Relaxed structures from a DFT study of these cases, among others:
- the reaction FeCl2* + F* + HCl(g) → FeCl3* + HF(g) at a top Fe atom (originally bonded to 5 F) on FeF3(01-12) at its fivefold site
- the reaction FeCl3* → Fe vacancy + FeCl3(g) at a top Fe atom (originally bonded to 5 F) on FeF3(01-12) at its fivefold site
- the reaction Fe* + 3 F* → Fe vacancy + FeF3(g) at a top Fe atom (originally bonded to 5 F) on FeF3(01-12) at its fivefold site
- the reaction Fe* + 3 F* + 3 HCl(g) → Fe vacancy + FeCl3(g) + 3 HF(g) at a top Fe atom (originally bonded to 5 F) on FeF3(01-12) at its fivefold site
- the vacancy left by removing a top Fe atom (originally bonded to 5 F) and 3 F on FeF3(01-12) at its fivefold site
- the etch reaction FeF3(s) + 3 HCl(g) → FeCl3(g) + 3 HF(g) of bulk FeF3 (R-3c)
- the reaction FeCl2* + F* + SiCl4(g) → FeCl3* + SiFCl3(g) at a top Fe atom (originally bonded to 5 F) on FeF3(01-12) at its fivefold site
- the reaction Fe* + 3 F* + 3 SiCl4(g) → Fe vacancy + FeCl3(g) + 3 SiFCl3(g) at a top Fe atom (originally bonded to 5 F) on FeF3(01-12) at its fivefold site

They can include metastable forms and reference structures, such as a clean host or a free molecule. Learned potentials proposed many of the starting structures, and made any amorphous part.

A slab (Cl3F87Fe30), relaxed in r2SCAN+rVV10 with the first 35 atoms held:
120
Lattice="11.2976 0 0 0.6226 11.7388 0 0 0 30" pbc="T T F"
F 10.87 0.518 6
F 6.476 2.865 6
F 2.081 5.213 6
F 8.985 7.561 6
F 4.59 9.909 6
F 7.945 0.934 7.412
F 1.896 1.211 7.366
F 3.55 3.282 7.412
F 8.799 3.559 7.366
F 10.453 5.63 7.413
F 4.404 5.906 7.366
F 6.058 7.978 7.412
F 11.307 8.254 7.366
F 1.664 10.325 7.412
F 6.913 10.602 7.366
Fe 0.173 0.32 7.643
Fe 7.076 2.668 7.643
Fe 2.681 5.016 7.643
Fe 9.584 7.363 7.643
Fe 5.19 9.711 7.643
Fe 3.586 1.542 8.136
Fe 10.489 3.89 8.136
Fe 6.094 6.238 8.136
Fe 1.7 8.586 8.136
Fe 8.603 10.933 8.136
F 5.468 1.692 8.249
F 1.074 4.04 8.248
F 7.977 6.388 8.249
F 3.582 8.736 8.249
F 10.486 11.083 8.249
F 10.709 2.02 8.266
F 6.314 4.368 8.265
F 1.92 6.716 8.266
F 8.823 9.063 8.266
F 4.428 11.411 8.266
F 7.681 2.541 9.604
F 3.302 4.854 9.596
F 10.124 7.233 9.629
F 5.728 9.583 9.616
F 0.7 0.198 9.663
F 3.038 2.009 9.838
F 8.109 11.406 9.849
F 9.996 4.285 9.87
F 5.554 6.653 9.852
F 1.156 8.975 9.852
F 4.632 0.19 10.927
F 3.394 9.707 10.976
F 5.343 2.77 11.053
F 7.123 4.867 11.091
F 0.973 5.021 11.081
F 2.746 7.136 11.093
F 7.841 7.43 11.101
F 9.72 0.369 11.235
F 0.192 2.453 11.167
F 9.635 9.544 11.16
Fe 7.223 2.965 11.365
Fe 2.859 5.241 11.366
Fe 9.735 7.631 11.436
Fe 0.328 0.56 11.483
Fe 5.259 10.021 11.463
Fe 3.797 1.734 11.626
Fe 10.684 4.112 11.714
Fe 6.26 6.511 11.659
Fe 1.9 8.782 11.681
Fe 8.724 11.169 11.672
F 11.594 7.743 11.925
F 7.151 10.172 11.947
F 2.174 0.797 12.006
F 7.267 1.149 12.016
F 9.03 3.16 12.031
F 2.956 3.43 12.032
F 4.676 5.481 12.039
F 9.801 5.778 12.013
F 5.382 8.131 12.027
F 1.049 10.461 12.018
F 4.736 10.524 13.1
F 2.37 5.689 13.246
F 6.698 3.475 13.258
F 9.234 8.012 13.303
F 11.19 0.945 13.405
F 4.497 1.598 13.395
F 11.339 3.991 13.471
F 6.867 6.407 13.496
F 2.512 8.631 13.494
F 9.089 11.051 13.544
F 11.387 9.076 14.137
F 9.021 4.171 14.712
F 10.921 6.312 14.721
F 2.161 1.674 14.83
F 8.307 1.61 14.906
Fe 7.403 3.252 14.94
F 3.835 3.78 14.934
F 1.815 10.853 14.931
Fe 2.983 5.476 14.96
Fe 10.05 7.988 15.04
F 4.724 6.193 15.126
Fe 0.467 0.869 15.22
Fe 4.055 1.877 15.238
Fe 1.709 8.951 15.253
Fe 10.872 4.464 15.367
Fe 6.646 6.643 15.361
Fe 8.961 11.416 15.395
F 5.903 2.323 15.621
F 8.528 6.935 15.645
F 2.282 7.106 15.565
F 10.993 2.538 15.666
F 1.503 4.603 15.731
F 9.116 9.53 15.688
F 4.751 11.729 15.669
F 10.758 11.707 15.834
F 6.822 4.807 15.918
F 6.201 8.142 16.151
F 11.488 8.392 16.366
F 7.62 11.64 16.504
Cl 3.267 9.381 16.94
F 10.306 4.871 16.992
F 3.65 1.877 17.084
Fe 3.864 11.63 17.379
Cl 1.073 0.598 17.593
Cl 4.937 11.354 19.187

A slab (Cl3F87Fe30), relaxed in r2SCAN+rVV10 with the first 35 atoms held:
120
Lattice="11.2976 0 0 0.6226 11.7388 0 0 0 30" pbc="T T F"
F 10.87 0.518 6
F 6.476 2.865 6
F 2.081 5.213 6
F 8.985 7.561 6
F 4.59 9.909 6
F 7.945 0.934 7.412
F 1.896 1.211 7.366
F 3.55 3.282 7.412
F 8.799 3.559 7.366
F 10.453 5.63 7.413
F 4.404 5.906 7.366
F 6.058 7.978 7.412
F 11.307 8.254 7.366
F 1.664 10.325 7.412
F 6.913 10.602 7.366
Fe 0.173 0.32 7.643
Fe 7.076 2.668 7.643
Fe 2.681 5.016 7.643
Fe 9.584 7.363 7.643
Fe 5.19 9.711 7.643
Fe 3.586 1.542 8.136
Fe 10.489 3.89 8.136
Fe 6.094 6.238 8.136
Fe 1.7 8.586 8.136
Fe 8.603 10.933 8.136
F 5.468 1.692 8.249
F 1.074 4.04 8.248
F 7.977 6.388 8.249
F 3.582 8.736 8.249
F 10.486 11.083 8.249
F 10.709 2.02 8.266
F 6.314 4.368 8.265
F 1.92 6.716 8.266
F 8.823 9.063 8.266
F 4.428 11.411 8.266
F 7.673 2.546 9.601
F 3.297 4.851 9.594
F 5.737 9.59 9.612
F 0.705 0.176 9.66
F 10.109 7.258 9.678
F 3.02 2.014 9.831
F 1.109 8.997 9.834
F 8.1 11.4 9.846
F 9.996 4.282 9.869
F 5.569 6.663 9.852
F 4.626 0.203 10.924
F 3.391 9.751 10.903
F 5.325 2.781 11.04
F 2.73 7.141 11.031
F 0.189 2.444 11.146
F 7.108 4.876 11.108
F 0.963 5.023 11.081
F 9.721 0.362 11.207
F 7.85 7.44 11.2
F 9.628 9.549 11.174
Fe 7.209 2.971 11.361
Fe 2.844 5.246 11.36
Fe 0.321 0.554 11.472
Fe 9.756 7.643 11.519
Fe 5.258 10.037 11.451
Fe 3.782 1.748 11.615
Fe 1.916 8.8 11.596
Fe 10.679 4.099 11.72
Fe 6.248 6.524 11.669
Fe 8.72 11.172 11.672
F 2.165 0.799 12
F 7.255 1.153 11.998
F 9.018 3.156 12.019
F 2.937 3.439 12.032
F 4.649 5.497 12.028
F 9.824 5.773 12.027
F 11.634 7.809 12.009
F 5.347 8.148 11.996
F 7.135 10.191 11.963
F 1.06 10.45 12.06
F 4.696 10.521 13.088
F 2.339 5.718 13.239
F 6.671 3.447 13.252
F 11.171 0.943 13.381
F 4.464 1.613 13.388
F 9.39 8.038 13.377
F 2.681 8.626 13.374
F 11.329 3.922 13.472
F 6.757 6.418 13.521
F 9.115 11.091 13.527
F 8.972 4.143 14.679
F 10.876 6.216 14.682
F 11.583 8.956 14.735
F 2.128 1.748 14.823
F 2 10.935 14.809
F 8.297 1.587 14.928
Fe 7.374 3.212 14.937
F 3.799 3.829 14.931
Fe 2.88 5.501 14.976
Fe 2.099 9.058 15.108
Fe 0.462 0.867 15.183
Fe 4.016 1.93 15.219
F 4.602 6.246 15.159
Fe 10 7.849 15.274
Fe 10.811 4.428 15.368
Fe 6.541 6.598 15.397
Fe 8.97 11.373 15.401
F 5.866 2.28 15.606
F 8.403 6.8 15.608
F 2.181 7.172 15.557
F 9.014 9.501 15.595
F 4.099 0.041 15.669
F 10.958 2.496 15.664
F 1.448 4.607 15.773
F 10.802 11.626 15.765
F 6.707 4.746 15.894
F 6.142 8.072 16.262
F 7.682 11.651 16.566
F 10.711 7.803 16.901
Cl 3.367 9.4 16.948
F 10.196 4.744 16.991
F 3.623 1.933 17.085
Fe 3.886 11.719 17.403
Cl 1.064 0.546 17.565
Cl 4.926 11.416 19.221

A slab (Cl3F87Fe30), relaxed in r2SCAN+rVV10 with the first 35 atoms held:
120
Lattice="11.2976 0 0 0.6226 11.7388 0 0 0 30" pbc="T T F"
F 10.87 0.518 6
F 6.476 2.865 6
F 2.081 5.213 6
F 8.985 7.561 6
F 4.59 9.909 6
F 7.945 0.934 7.412
F 1.896 1.211 7.366
F 3.55 3.282 7.412
F 8.799 3.559 7.366
F 10.453 5.63 7.413
F 4.404 5.906 7.366
F 6.058 7.978 7.412
F 11.307 8.254 7.366
F 1.664 10.325 7.412
F 6.913 10.602 7.366
Fe 0.173 0.32 7.643
Fe 7.076 2.668 7.643
Fe 2.681 5.016 7.643
Fe 9.584 7.363 7.643
Fe 5.19 9.711 7.643
Fe 3.586 1.542 8.136
Fe 10.489 3.89 8.136
Fe 6.094 6.238 8.136
Fe 1.7 8.586 8.136
Fe 8.603 10.933 8.136
F 5.468 1.692 8.249
F 1.074 4.04 8.248
F 7.977 6.388 8.249
F 3.582 8.736 8.249
F 10.486 11.083 8.249
F 10.709 2.02 8.266
F 6.314 4.368 8.265
F 1.92 6.716 8.266
F 8.823 9.063 8.266
F 4.428 11.411 8.266
F 7.681 2.542 9.605
F 3.299 4.857 9.6
F 10.124 7.236 9.631
F 5.739 9.579 9.609
F 0.704 0.194 9.65
F 3.047 2.016 9.838
F 5.544 6.656 9.848
F 9.997 4.288 9.868
F 1.152 8.963 9.854
F 8.121 11.39 9.858
F 4.639 0.195 10.919
F 3.394 9.689 10.956
F 5.343 2.779 11.051
F 7.121 4.868 11.087
F 0.973 5.026 11.086
F 2.741 7.133 11.102
F 7.837 7.431 11.091
F 9.719 0.365 11.236
F 0.193 2.455 11.152
F 9.629 9.545 11.187
Fe 7.223 2.967 11.366
Fe 2.858 5.239 11.373
Fe 9.732 7.63 11.437
Fe 5.259 10.022 11.44
Fe 0.33 0.561 11.467
Fe 3.804 1.736 11.631
Fe 6.258 6.513 11.647
Fe 10.686 4.11 11.712
Fe 1.899 8.782 11.688
Fe 8.724 11.172 11.698
F 11.584 7.755 11.945
F 2.178 0.796 11.986
F 7.262 1.152 12.012
F 9.032 3.159 12.028
F 2.955 3.43 12.037
F 4.676 5.484 12.042
F 9.8 5.777 12.01
F 5.391 8.137 12.029
F 7.14 10.186 11.964
F 1.052 10.464 12.008
F 4.688 10.536 13.058
F 6.706 3.47 13.266
F 2.378 5.699 13.262
F 9.205 7.997 13.305
F 11.192 0.951 13.382
F 4.533 1.628 13.393
F 11.353 3.99 13.465
F 6.871 6.385 13.48
F 2.467 8.622 13.51
F 9.078 11.083 13.573
F 11.34 9.115 14.17
F 2.22 1.661 14.701
F 9.035 4.157 14.707
F 10.886 6.302 14.701
F 8.307 1.614 14.904
F 3.832 3.807 14.94
F 1.88 10.833 14.852
Fe 7.408 3.261 14.953
Fe 2.983 5.505 14.979
Fe 10.005 7.974 15.043
Fe 0.537 0.868 15.163
Fe 4.068 1.892 15.245
F 4.729 6.198 15.18
Fe 6.634 6.673 15.327
Fe 1.643 8.967 15.277
Fe 10.879 4.454 15.363
Fe 9.055 11.439 15.449
F 11.065 2.532 15.65
F 2.336 7.168 15.591
F 5.9 2.366 15.675
F 8.502 6.941 15.693
F 9.083 9.54 15.674
F 1.502 4.655 15.752
Cl 5.06 11.361 15.768
F 10.867 11.68 15.829
F 6.836 4.835 15.898
F 6.189 8.275 15.897
F 11.416 8.31 16.363
F 7.351 0.018 16.795
F 1.217 0.642 16.997
F 3.476 1.912 17.045
F 10.301 4.849 16.986
Cl 2.756 9.497 17.276
Fe 3.566 11.729 17.476
Cl 4.203 11.669 19.5

A slab (Cl3F87Fe30), relaxed in r2SCAN+rVV10 with the first 35 atoms held:
120
Lattice="11.2976 0 0 0.6226 11.7388 0 0 0 30" pbc="T T F"
F 10.87 0.518 6
F 6.476 2.865 6
F 2.081 5.213 6
F 8.985 7.561 6
F 4.59 9.909 6
F 7.945 0.934 7.412
F 1.896 1.211 7.366
F 3.55 3.282 7.412
F 8.799 3.559 7.366
F 10.453 5.63 7.413
F 4.404 5.906 7.366
F 6.058 7.978 7.412
F 11.307 8.254 7.366
F 1.664 10.325 7.412
F 6.913 10.602 7.366
Fe 0.173 0.32 7.643
Fe 7.076 2.668 7.643
Fe 2.681 5.016 7.643
Fe 9.584 7.363 7.643
Fe 5.19 9.711 7.643
Fe 3.586 1.542 8.136
Fe 10.489 3.89 8.136
Fe 6.094 6.238 8.136
Fe 1.7 8.586 8.136
Fe 8.603 10.933 8.136
F 5.468 1.692 8.249
F 1.074 4.04 8.248
F 7.977 6.388 8.249
F 3.582 8.736 8.249
F 10.486 11.083 8.249
F 10.709 2.02 8.266
F 6.314 4.368 8.265
F 1.92 6.716 8.266
F 8.823 9.063 8.266
F 4.428 11.411 8.266
F 7.691 2.525 9.593
F 10.19 7.214 9.594
F 5.738 9.582 9.614
F 0.706 0.197 9.653
F 3.221 4.891 9.671
F 3.031 1.996 9.838
F 1.12 8.975 9.845
F 8.061 11.428 9.829
F 10.002 4.312 9.869
F 5.579 6.665 9.85
F 4.623 0.175 10.933
F 7.15 4.861 11.049
F 7.859 7.435 11.049
F 9.615 9.562 11.036
F 3.388 9.74 10.95
F 0.187 2.48 11.142
F 5.343 2.73 11.063
F 2.703 7.154 11.134
F 9.707 0.388 11.164
F 0.961 5.062 11.174
Fe 7.223 2.968 11.342
Fe 9.74 7.654 11.349
Fe 0.308 0.586 11.461
Fe 2.855 5.261 11.514
Fe 5.264 10.007 11.454
Fe 3.779 1.721 11.622
Fe 1.89 8.814 11.644
Fe 8.725 11.178 11.625
Fe 10.676 4.137 11.72
Fe 6.286 6.497 11.671
F 2.15 0.788 12.003
F 7.294 1.147 12.03
F 9.022 3.178 12.027
F 4.726 5.448 11.993
F 9.805 5.836 12.015
F 11.535 7.875 12.03
F 5.409 8.129 12.016
F 7.16 10.191 11.962
F 1 10.482 12.02
F 2.958 3.395 12.059
F 4.742 10.495 13.101
F 6.683 3.47 13.212
F 9.203 8.175 13.206
F 11.12 1.026 13.359
F 4.456 1.462 13.416
F 2.481 5.685 13.38
F 2.533 8.674 13.428
F 11.276 3.982 13.485
F 6.973 6.4 13.461
F 9.22 10.989 13.475
F 4.713 6.509 14.642
F 3.877 3.826 14.749
F 8.998 4.164 14.742
F 10.823 6.315 14.742
F 1.821 10.943 14.676
F 2.161 1.708 14.799
F 8.317 1.575 14.892
Fe 7.406 3.22 14.881
Fe 9.857 7.908 14.903
F 11.504 8.834 14.896
Fe 0.424 0.892 15.155
Fe 4.006 2.036 15.156
Fe 2.113 9.115 15.246
Fe 3.085 5.587 15.266
Fe 8.971 11.372 15.301
Fe 10.88 4.453 15.395
Fe 6.473 6.555 15.352
F 5.89 2.284 15.516
F 8.39 6.942 15.564
F 10.975 2.533 15.701
F 1.459 4.629 15.674
F 2.26 7.291 15.69
F 9.157 9.486 15.713
F 6.688 4.732 15.818
F 10.749 11.689 15.807
Cl 4.251 9.818 16.001
F 7.398 11.466 16.081
F 6.14 7.646 16.681
F 3.855 5.364 16.858
F 1.074 0.585 16.983
F 10.276 4.899 16.998
F 1.651 9.703 17.031
Cl 3.915 1.185 17.245
Fe 3.011 11.043 17.513
Cl 3.328 10.703 19.578
